DFT results

Calculations on substitutional bismuth on the indium site (Bi_In) in ordered In0.25Al0.75As [P-43m] (ordered alloy, under the most favorable growth conditions for the defect, Δμ_Bi = -0.05 eV and Δμ_In = -0.78 eV relative to the elemental phases) with r2SCAN with HSE06 band edges (remark: not checked against measurements) yield an energy of formation for net charge +2 with the electron chemical potential at the VBM of -0.05 eV, an energy of formation for net charge +1 with the electron chemical potential at the VBM of 0.43 eV, an energy of formation for net charge 0 with the electron chemical potential at the VBM of 1.44 eV, an energy of formation for net charge -1 with the electron chemical potential at the VBM of 3.75 eV, an energy of formation for net charge -2 with the electron chemical potential at the VBM of 6.17 eV and a defect formation energy with E_F halfway between the VBM and CBM of 1.44 eV. With r2SCAN+rVV10//rev-vdW-DF2, we obtain for the reaction TiBr4* → TiBr3* + Br* on Al-terminated γ-TiAl(110) precovered with 8.8 H per nm² (cell cross-section 1.37 nm^2) (remark: the same calculation in rev-vdW-DF2 missed its lab check on clean surfaces' barriers; the energy of spin polarization is rev-vdW-DF2's; the slab's lower magnetic state isn't used) an intrinsic activation energy of the surface step, from the adsorbed reactant of 0.52 eV, a transition-state energy referenced to the vapour-phase reactant of -2.07 eV and a transition-state energy relative to that on the clean surface, both referenced to the gas phase of 0.05 eV. With r2SCAN ΔSCF on r2SCAN+rVV10 geometries, we obtain for an N atom (bonded to 2 C and Hf; N-C 1.45 Å, N-Hf 2.06 Å) of intact adsorbed HfCp(NMe2)3 on Si(100)-(2×1), with one F on each dimer atom (coverage 0.85 per nm²) (remark: its lab check passed, but had no case like this; partly dissociated, with a bond stretched by over 18%; at best metastable, as a reacted form is lower) a N 1s binding energy (referenced to the vacuum level of the adsorbate-free surface, calibrated to one measured line) of 403.48 eV. Calculations on a Si-centred dangling bond with mixed Si₂Ge back-bonding near SiO2 on Si-strained Si0.5Ge0.5(001) (0.8 Å into the Si0.5Ge0.5 from interface 2, total charge 0, reaction: Si-H + H2O → Si-OH + H2) with RPBE (remark: one path at one site in one model; not checked against measurements) yield an initial-state energy E_IS referenced to the isolated neutral passivated dangling bond and H2O(g) of 0.95 eV, a transition-state energy E_TS referenced to the isolated neutral passivated dangling bond and H2O(g) of 2.06 eV and a product-state energy referenced to the isolated neutral passivated defect and gaseous H2O of 0.75 eV. Calculations on an intermediate in the gas-phase ligand-exchange reaction TaCl5 + In(CH3)3 → Ta(CH3)Cl4 + In(CH3)2Cl (singlet state, off-pathway, with both old and new bonds present) with PBE0-D3(BJ)//ωB97X-D3(BJ) (remark: not checked against measurements) yield an enthalpy change from the free reactants at 298 K of -66.1 kJ/mol. With ωB97M-V/SMD//B3LYP-D4 with no outer waters, we obtain for aqueous [Ir(C2H4NO2)(H2O)4]²⁺ (octahedral, singlet, ligand bound by 1 amine N and 1 carboxyl O; ligand, in any protonation state: glycinate) a WBI(Ir–O_carboxyl) of 0.48, an Ir–N(amine) Wiberg bond index of 0.54, an Ir–O_w Wiberg bond index (min) of 0.30 and a maximum Ir–OH₂ Wiberg bond index of 0.38. Calculations on a defect pair of substitutional indium on the tin site and substitutional indium on the tin site (In_Sn–In_Sn) in rutile SnO2 (most stable configuration of each charge state) with HSEsol (remark: not checked against measurements) yield a (0/1-) defect level above the top of the valence band of 0.53 eV, a pressure coefficient of ε(0/-1) − E_V of -3 meV/GPa and a d[E_C − ε(0/-1)]/dP of 57 meV/GPa. With RPBE//rev-vdW-DF2, we obtain for NiCl adsorbed on Ni/Si-terminated NiSi(111) precovered with 3.5 N(CH3)2 per nm² (1.16 nm² cell) (remark: the same calculation in rev-vdW-DF2 missed its lab check on clean surfaces) a formation energy relative to Ni(s), HCl(g) and H2(g) of -1.05 eV and a change in adsorption energy relative to the clean surface (positive = weaker binding) of 0.57 eV.